- Ag_Ti defect 5.1 Å beneath the Si/Ti-terminated (0001) surface of Ti5Si3: rev-vdW-DF2 (remark: not fully relaxed) height h of Ag above the top atoms of the bare surface -5.11 Å, off-centre displacement of the silver atom 0.11 Å, d_min(Ag–Si) 2.62 Å, d_min(Ag–Ti) 3.06 Å, Bader charge of the silver atom -0.57 e, largest atomic displacement in the host lattice 0.20 Å
- substitutional Ag on a top-layer Ti site of the Si/Ti-terminated C54 TiSi2(131) surface, axes a < b < c: rev-vdW-DF2 height h of Ag above the top atoms of the bare surface -0.22 Å, off-centre displacement of the silver atom 0.18 Å, d_min(Ag–Si) 2.58 Å, d_min(Ag–Ti) 2.98 Å, Bader charge of the silver atom -0.32 e, largest atomic displacement in the host lattice 0.22 Å